Calculated properties

Within r²SCAN, niobium replacing molybdenum (next to 4 Mo, 2 Ta and 2 W) in ordered TaW1.5Mo1.5 (No. 25) (site fraction 1/12) is found to have a substitution energy of -0.07 eV.
Within PBEsol, gallium replacing tin in ScCuSnSe2Te (No. 63) (site fraction 1/6) is found to have a substitution energy of 0.17 eV.
Within PBEsol, hafnium replacing barium (site 1 of 2) in Ba3CaRu2O9 (No. 164) (site fraction 1/6) is found to have a substitution energy of -0.23 eV.
Sc substituting for Ca (9-fold site) in Ca2MgAsSb (Cmc21) (1 in 12) was studied in optB88-vdW (remark: doubtful: it includes the strain energy of another functional's geometry), where its substitution energy equals 1.12 eV.
Within HSE06, bismuth replacing lead (site 1 of 4) in Pb7Se5Te2 (No. 12) (site fraction 1/21) (remark: doubtful: it includes the strain energy of another functional's geometry) is found to have a substitution energy of 1.23 eV.
Within PET-OMAD-S (machine-learned potential), niobium replacing zirconium in Zr2Rh2Ag (No. 127) (site fraction 1/12) is found to have a substitution energy of 1.04 eV.
Within r²SCAN, silver replacing magnesium in Mg2Pt6B (No. 225) (site fraction 1/8) is found to have a substitution energy of 2.59 eV.
Gallium replacing aluminum (site 6 of 6) in PtNiCu2Al6 (No. 156) (site fraction 1/24) was studied in r2SCAN+rVV10+SOC (remark: doubtful: it includes the strain energy of another functional's geometry), where its substitution energy equals 0.36 eV.